Simulation summary

[r2SCAN on r2SCAN+rVV10 geometries] a free-standing (010) film of 6 cation layers cut from polar orthorhombic (Pca21) Hf0.5Zr0.5O2, polar axis c, Hf and Zr in alternate planes, 2×1 cell, bare, doped with 2 Y for Hf and 1 O vacancy per 53 Å² cell, dopants in the second cation layer (remark: the same calculation in r2SCAN+rVV10 missed its lab check; includes a move of the O vacancy to the surface; includes a rearrangement of a face with the dopants in the middle): Y segregation energy relative to the slab centre (negative if favourable) = 0.111 eV per Y